Calculations on a free-standing (100) film of 8 cation layers cut from tetragonal (P42/nmc) HfO2 (indexed on a 3.6 × 3.6 × 5.2 Å cell, with 4 H2O taken up on each face per 37 Å² cell) with PBEsol on r2SCAN+rVV10 geometries (remark: not checked against measurements; it may have no barrier to the lower form; some molecules are loosely bound and turn easily; sensitive to the arrangement of H; only metastable) yield a magnitude of the difference between its faces' vacuum levels of 0.05 eV.

With r2SCAN on r2SCAN+rVV10 geometries, we obtain for a free-standing (0001) film of 4 cation layers cut from hexagonal (P-3m1) La₂O₃ (indexed with a = 3.9 Å, b = 3.9 Å, c = 6.1 Å, (2×2) slab, each surface with 5 adsorbed HF per 53 Å²) (remark: not checked against measurements; the film left that phase as it relaxed, and what it became depends on the search; the phase may yet survive in DFT; sensitive to the arrangement of H) a magnitude of the difference between its faces' vacuum levels of 0.01 eV.

With r2SCAN+rVV10, we obtain for a free-standing (-111) film of 5 cation layers cut from monoclinic (P21/c) Hf0.5Zr0.5O2 (Hf and Zr in alternate planes, at -3% biaxial strain, bare) (remark: not checked against measurements) a magnitude of the difference between its faces' vacuum levels of 0.12 eV.